DFT results

According to r2SCAN, an O atom (bonded to 2 In, 1 Ga and 1 Zn; 2.48 Å from the defect) at interstitial H (charge -1; as a hydroxyl; nearest metals In at 2.6 Å, Ga at 2.7 Å, In at 2.7 Å, In at 2.7 Å and In at 2.8 Å) in non-crystalline In–Ga–Zn oxide with [In]:[Ga]:[Zn] = 10:1:1 (remark: such values missed their lab check; a learned potential made the glass; it may ionize in a larger cell; metals trap two of the electrons, and in HSE06 such forms are almost never as stable as charge +1) has a NQCC C_Q for ¹⁷O of -2.62 MHz and a quadrupole asymmetry parameter η of 0.71.
At the r2SCAN level, Ni-site Al at the (110) twin boundary in NiSi (MnP structure type) (Ni-site substitution, d = 2.9 Å from the GB plane, GB area per solute 0.68 nm²) (remark: not checked against measurements) shows an E_seg relative to a substitutional site in bulk NiSi (negative if bound) of -0.21 eV.